{"formula": "pristine wurtzite ZnO(10-10)", "case": "ligand transfer O* + Hacnac → O-H* + acnac* (acnac = 4-iminopent-2-en-2-olate), which hands acnac to a top Zn atom (originally bonded to 3 O), 1.34 nm² surface cell", "xc": "r2SCAN+rVV10", "remark": "not checked against measurements", "adsorption energy before reaction (negative if bound) [eV]": -1.87, "product energy with respect to the separated reactants [eV]": -1.68, "reaction energy (from the separated reactants to the product, in the surface's lowest form found) [eV]": -2.20}
{"formula": "dehydrated amorphous SiO2 with 1.4 free OH groups per nm² and strained, exposed Si atoms", "case": "reaction MoO2Cl2 → MoO2Cl2* (in which the surface's O-Si bond parts) at a full inhibitor layer of aniline (bound by aniline → C6H6N* + H*; 1.4 per nm²), 1.45 nm² supercell", "xc": "rev-vdW-DF2//r2SCAN+rVV10", "remark": "not checked against measurements; one patch of a glass that a learned potential made; the slab has a lower form", "apparent barrier (transition state vs. separated reactants) [eV]": 0.08, "activation barrier from the adsorbed state [eV]": 0.66, "E(adsorbed products) − E(separated reactants) [eV]": -0.96}
{"formula": "reaction Ru(tmm)(CO)3* + O* → Ru(tmm)(CO)2* + CO2* on Ru(0001)", "case": "tmm: trimethylenemethane", "xc": "RPBE//rev-vdW-DF2", "remark": "only an estimate, as no saddle converged", "barrier height from the separately adsorbed reactants [eV]": 1.56}
{"formula": "LiO3Ta", "sg": "R3c, no. 161", "case": "LiNbO3 prototype, [2-1-13] tensile loading, all other stresses zero", "xc": "RPBE", "true tensile stress at 6.9% strain [GPa]": 7.02, "true tensile stress at 7.5% strain [GPa]": 6.71, "true tensile stress at 10% strain [GPa]": 4.92}
{"formula": "amorphous HfO2 with 6.7 OH/nm²", "case": "dimethylbis(methylcyclopentadienyl)hafnium adsorbed, 1.19 nm² supercell", "xc": "r2SCAN+rVV10", "remark": "crowded by its periodic images; one patch of a glass that a learned potential made", "minimum interatomic distance between C of the adsorbed molecule and Hf of the substrate surface [Å]": 3.02, "net Bader charge of the adsorbed molecule [e]": 0.02}
{"formula": "gaseous PI2", "case": "name: phosphorus diiodide", "xc": "binary-encounter-Bethe (BEB) theory on Hartree-Fock orbitals with an ωB97M-V threshold", "remark": "not checked against measurements", "total ionisation cross section σ_ion for 70 eV electrons [Å²]": 13.7, "total ionisation cross section σ_ion for 100 eV electrons [Å²]": 12.4, "total ionisation cross section σ_ion for 200 eV electrons [Å²]": 8.95, "total ionisation cross section σ_ion for 500 eV electrons [Å²]": 4.87, "total ionisation cross section σ_ion for 1000 eV electrons [Å²]": 2.86}
{"formula": "wz-AlN", "case": "(0001) film, +3% biaxial strain, single-domain", "xc": "PBEsol", "remark": "not checked against measurements", "stress-form piezoelectric constant (e33) [C m⁻²]": 2.25, "stress-form piezoelectric constant (e31) [C m⁻²]": -0.49, "stress-form piezoelectric constant (e15) [C m⁻²]": -0.15, "piezoelectric modulus e31,f of a laterally clamped film [C m⁻²]": -1.39}
{"formula": "amorphous indium zinc oxide with an atomic In:Zn ratio of 1:1", "case": "O atom (of a hydroxyl; neighbours Zn at 2.13 Å (which has 4 O), In at 2.19 Å (6 O), In at 2.20 Å (6 O); H at 1.010 Å; 1.01 Å from the defect) at interstitial H (charge +1; as a hydroxyl; nearest metals Zn at 2.4 Å, Zn at 2.6 Å, In at 2.6 Å, In at 2.8 Å and In at 3.0 Å)", "xc": "HSE06 on r2SCAN geometries", "remark": "such values missed their lab check; a learned potential made the glass; the sign means little, as η is near 1", "¹⁷O quadrupole coupling C_Q (eQV_zz/h) [MHz]": 4.11, "electric-field-gradient (EFG) asymmetry η": 0.76}
{"formula": "charge-compensated Pb-doped tetragonal HfO2 (P42/nmc) with Pb on 9.38% of cation sites and vacancies on 4.69% of O sites", "case": "no applied stress, one SQS realization with cell contents Hf29Pb3O61", "xc": "r2SCAN", "remark": "the same calculation in r2SCAN+rVV10 missed its lab check; the tetragonal cell is distorted, and is tetragonal only on average", "E − E_Pca2_1 [meV per formula unit]": -8.1}
{"formula": "cation–anion codoped Pca2₁ ZrO2 (Y on 12.5% of cation sites, F on 6.25% of anion sites)", "case": "zero pressure, single Zr28Y4O60F4 SQS realization, uniform (no nucleation or domain walls) switching through the tetragonal phase", "xc": "r2SCAN+rVV10", "remark": "the tetragonal structure is distorted", "volume per cation site (TS) [Å3]": 34.73, "calculated energy gap (at the transition state) [eV]": 4.5}
{"formula": "nickel at a Σ5 coincidence-site-lattice symmetric tilt boundary in fcc Rh, (210) plane and [001] tilt axis", "case": "substitutional (Rh replaced), solute loading 1.24 atoms per nm²", "xc": "PBEsol", "remark": "the functionals differ on the solute's moment", "magnetic moment at the Ni solute site [μ_B]": 0.00}
{"formula": "disordered RuO2 layer on Ru(0001), with 3.8 OH per nm² (a model of ruthenium's native oxide)", "case": "reaction O-H* + Ru(tmm)(CO)3 → O-Ru(CO)3(tmm·H)* (Ru(tmm)(CO)3 = tricarbonyl(trimethylenemethane)ruthenium) at a full inhibitor layer of bis(dimethylamino)dimethylsilane (bound by SiMe2(NMe2)2 + H* → SiC4H12N* + C2H7N; 1.9 per nm²), less one molecule per cell,, at a gas pressure of 10 Pa, in a 1.57 nm² simulation cell", "xc": "transition-state theory on r2SCAN+rVV10", "remark": "not checked against measurements; from a constrained structure, not a true saddle; one patch of a glass that a learned potential made; the true top may be higher; with estimated vibrations", "kB T² d ln k/dT for the reaction from the adsorbed state at 250 °C [eV]": 0.90, "log10 of the pre-exponential factor for the reaction from the adsorbed state in s⁻¹ at 250 °C": 12.4, "log k (base 10, k in s⁻¹) for the surface reaction from the adsorbed state at 250 °C": 3.8, "log10 of the forward rate per site in s⁻¹ at 250 °C, ignoring the reverse reaction": -1.7}
{"formula": "gaseous Cu(acac)(SMe2)", "case": "name: (acetylacetonato)(dimethyl sulfide)copper", "xc": "binary-encounter-Bethe (BEB) theory on Hartree-Fock orbitals with an ωB97M-V threshold", "remark": "not checked against measurements; its ionization threshold is unsure; Hartree-Fock's electronic state may differ from DFT's", "total ionisation cross section σ_ion for 50 eV electrons [Å²]": 22.5, "total ionisation cross section σ_ion for 70 eV electrons [Å²]": 24.7, "total ionisation cross section σ_ion for 100 eV electrons [Å²]": 25.0, "total ionisation cross section σ_ion for 200 eV electrons [Å²]": 21.3, "total ionisation cross section σ_ion for 500 eV electrons [Å²]": 13.3, "total ionisation cross section σ_ion for 1000 eV electrons [Å²]": 8.35}
{"formula": "gaseous OsH3", "case": "name: osmium trihydride", "xc": "ωB97M-V without VV10//ωB97X-D3(BJ)", "permanent dipole moment [D]": 1.96}
{"formula": "H3O⁺-mediated In–O bond hydrolysis in In(OH)F(H2O)–OIn(OH)2(H2O) (In2O3 cluster model) in aqueous solution", "case": "hydrolysis in 1 M etchant with 3 extra explicit solvent waters", "xc": "ωB97M-V/SMD//B3LYP-D4", "remark": "this method missed its lab check; includes the metal's uptake of water; the metal may hold too few waters; forms with a further bridge, which can be much lower, were left out", "electronic energy of the reactant complex relative to the isolated reactants [kJ/mol]": -164.6, "electronic barrier to In–O bond scission measured from the separated reactants [kJ/mol]": -107.5, "ΔE_elec of the product complex vs. separated reactants [kJ/mol]": -122.9}
{"formula": "CoSi2", "case": "close-packed A-step edge (square microfacet) on the (111) face, fluorite structure, unreconstructed, terrace ending in a whole Si-Co-Si layer, one layer high, from the vicinal (335) surface with terraces 11.9 Å wide, second lowest-energy edge termination in PBEsol at midway chemical potentials, whose least coordinated atom is Si with 5 neighbours, stoichiometric, for the Si atom with 9 neighbours within 2.76 Å", "xc": "PBEsol", "displacement Δz from the ideal bulk site along the outward normal of the vicinal surface [Å]": -0.01, "mean bond-length relaxation (d − d_bulk)/d_bulk [%]": -0.8}
{"formula": "film of SiO2 on (001) Si0.5Ge0.5 fully strained to Si", "case": "Si atom (bonded to 4 O at 1.60 to 1.65 Å; 4.8 Å from the defect's centre; 3.0 Å into the amorphous SiO2 from the interface) at interstitial H (charge +1; 4.8 Å into the amorphous SiO2 from the interface) in a stack", "xc": "r2SCAN ΔSCF on HSE06 geometries", "remark": "atoms' shifts narrowly missed their lab check; one small model of the interface; the alloy is an ordered stand-in; the frozen core made Si's shifts 12% too large in test molecules", "defect-induced shift in the Si 2p binding energy of the same atom [eV]": 0.68}
{"formula": "2H-phase MoSe2 (P63/mmc) with 12.5% substitution of Ta for Mo (dopant density 2.0×10²¹ cm⁻³)", "case": "bulk layered structure, periodically repeated neutral impurities, r2SCAN+rVV10 lattice of the pure host, spin-orbit coupling not included", "xc": "TASK on r2SCAN+rVV10 geometries", "remark": "not checked against measurements; the sampled k-points may miss some valleys", "VBM position above EF in the charged, jellium-compensated undoped cell with the same hole count [eV]": 0.479}
{"formula": "lanthanum-doped Al0.67Sc0.33N, hexagonal BN-like polymorph with planarity enforced, 8.33% cation-site doping", "case": "0% biaxial strain relative to the wurtzite phase's (0001) plane, one Al28Sc16La4N48 SQS cell", "xc": "HSE06 on r2SCAN+rVV10 geometries", "remark": "not checked against measurements", "ΔEv (Ev minus that of the wurtzite film, anion-referenced) [eV]": 0.81, "anion-aligned CBM shift from the wurtzite film [eV]": -0.82}
{"formula": "lanthanum-doped wurtzite GaN (33.3% of cation sites)", "case": "(0001) film, -3% epitaxial strain, one Ga32La16N48 SQS supercell", "xc": "r2SCAN+rVV10", "density [g/cc]": 6.443, "effective polar phonon frequency (⊥ c) [cm⁻¹]": 373, "effective frequency of polar phonons polarised along c [cm⁻¹]": 349}
{"formula": "electron-impact dissociative attachment of WF2Cl gas forming WF2 and Cl⁻", "xc": "CCSD(T)//ωB97X-D3(BJ)", "remark": "not checked against measurements; a ground state's spin is unsure", "thermochemical threshold Eth(0 K) [eV]": 0.36}
{"formula": "CSi", "sg": "P63mc, no. 186", "case": "substitutional Te on the Si site at the (6,2) double Shockley stacking fault on the (0001) plane, 4H, Zhdanov symbol read toward the Si-face, q = 0, referenced to its hexagonal site in bulk", "xc": "r2SCAN (VASP)", "remark": "not checked against measurements; the charge may not stay on the guest; a lower structure may be missing", "segregation energy E_seg (negative if favorable) in locally cubic stacking, 0.9 Å from the fault center on the anion-face side [eV]": -0.471, "segregation energy in a cubic-stacked layer 1.6 Å from the fault centre towards the cation face [eV]": -0.442, "segregation energy E_seg (negative if favorable) in locally cubic stacking, 3.5 Å from the fault center on the anion-face side [eV]": -0.365, "segregation energy in a cubic-stacked layer 4.1 Å from the fault centre towards the cation face [eV]": -0.303, "segregation energy in a cubic-stacked layer 14.2 Å from the fault centre towards the cation face [eV]": 0.001}
{"formula": "amorphous InGaZnO4", "case": "In atom (with a share of the trapped electrons; neighbours O at 2.01, 2.17 and 2.22 Å; nearest metal In at 2.81 Å; 2.04 Å from the defect) at an O vacancy (charge 0; the missing O was bonded to 3 In and 1 Zn; nearest metals In at 1.5 Å, In at 2.0 Å, In at 2.4 Å, Zn at 2.5 Å and Zn at 3.1 Å)", "xc": "HSE06 on r2SCAN geometries", "remark": "such values missed their lab check, which had only other elements; a learned potential made the glass", "¹¹⁵In quadrupolar coupling constant C_Q [MHz]": -412, "electric-field-gradient (EFG) asymmetry η": 0.28}
{"formula": "short-circuited TiN(111)/wz-Al0.67Sc0.33N(0001)/TiN(111) heterostructure with each electrode terminated by its Ti plane", "case": "8 cation planes thick, ordered alloy with zigzag chains of the rarer cation, rock-salt TiN strained to fit the film, abrupt single-domain model, with 2/3 N added for each outermost cation at its top interface, polarized away from the top interface", "xc": "TASK on r2SCAN+rVV10 geometries", "remark": "the same calculation in HSE06 missed its lab check; the electrode is strained by up to 5.6%; an electrode reconstructed", "Schottky barrier for electrons ΦBn (P away from the contact) [eV]": 2.24, "electron Schottky barrier height with polarization pointing toward the interface [eV]": 2.08, "hole barrier height for polarization directed away from the interface [eV]": 1.76, "hole SBH at the interface on the head side of the polarization vector [eV]": 1.92}
{"formula": "otherwise H-covered Si(001)-2×1 with rebonded SB steps", "case": "reaction P(SiH3)3(g) → P(SiH3)2* + SiH3* (dissociative adsorption) at two neighbouring rebonded atoms at a step's foot (bare Si and bare Si), 4.73 nm² cell", "xc": "transition-state theory on HSE06-D3(BJ)//r2SCAN+rVV10", "remark": "r2SCAN+rVV10 missed its lab check on barriers", "log10 of the rate coefficient in s⁻¹ for crossing the barrier out of the adsorbed state at 400 °C": 12.0, "log10 of the rate coefficient in s⁻¹ for crossing the barrier out of the adsorbed state at 600 °C": 12.1, "log10 of the rate coefficient in s⁻¹ for crossing the barrier out of the adsorbed state at 800 °C": 12.2, "log10 of the rate coefficient in s⁻¹ for crossing the barrier out of the adsorbed state at 1000 °C": 12.2}
{"formula": "La7Rh3", "sg": "P63mc, no. 186", "case": "structure optimized with r2SCAN", "xc": "r2SCAN with spin–orbit coupling + Boltzmann transport with a constant mean free path", "remark": "the same calculation in r2SCAN missed its lab check", "apparent carrier conc. n_Hall at 295 K (from magnitude of avg. RH) [×10²² cm⁻³]": 2.33, "Hall mobility at 295 K divided by the mean free path in nm [cm²/Vs]": 0.895}
{"formula": "gas-phase reaction BiEtCl2 → BiCl2 + Et", "xc": "CCSD(T)//PBE0-D3(BJ)", "remark": "not checked against measurements", "bond dissociation enthalpy (BDE) at 298 K [kJ/mol]": 205.7}
{"formula": "Al(CH3)F adsorbed on the Al/Co-terminated CoAl(110) surface", "xc": "RPBE//rev-vdW-DF2", "remark": "the same calculation in rev-vdW-DF2 missed its lab check", "formation energy relative to Al(s), CH4(g), HF(g) and H2(g) [eV]": -1.71}
{"formula": "AlMe2Cl adsorbed on GaN(10-10), with one F on each top Ga and one H on each top N", "case": "undissociated, 1.01 molecules/nm²", "xc": "r2SCAN+rVV10", "remark": "not checked against measurements; counts from the monomer, though the vapour can be largely dimers; at best metastable, as a reacted form is lower in r2SCAN+rVV10", "adsorption energy, negative when adsorption is favourable [eV]": -1.41}
{"formula": "Si(001)/Si4O5N2 interface", "case": "Si dangling bond (backed by three Si, a centre of the Pb family) near the interface, 0.9 Å into the Si from interface 1, total charge 0, reaction: Si• + HF → Si-F + H", "xc": "LC-ωPBE", "remark": "one path at one site in one model; a route with other bond changes is lower; the released atom ends up bonded, not free; an end point may not be fully relaxed; more than one step, with one saddle converged; the path dips below its start; not checked against measurements", "forward activation energy [eV]": 1.15}
{"formula": "amorphous In-Ga-Zn oxide (In:Ga:Zn = 4:1:1)", "case": "O atom (bonded to 3 In and 1 Ga at 1.85 to 2.34 Å), defect-free, quenched sample 1", "xc": "r2SCAN", "remark": "such values missed their lab check; a learned potential made the glass", "¹⁷O quadrupole coupling C_Q (eQV_zz/h) [MHz]": -2.51, "electric-field-gradient (EFG) asymmetry η": 0.76}
{"formula": "amorphous SiBCN containing 8 atomic percent hydrogen (modeled as Si28B24N54C8H10)", "case": "reaction Si-N + NH3 → Si-NH2 + H-N of one molecule with one Si-N bond, at one 1.74 Å bond picked as typical, with the attacked Si bonded to 4 N, and the leaving N to 1 B and 2 Si at angles of 116° and 121° to the bond, before the molecule comes", "xc": "r2SCAN+rVV10", "remark": "the glass is a bond-switching model", "attacked-Si Bader charge [e]": 3.10, "AIM charge on the departing nitrogen atom [e]": -2.31}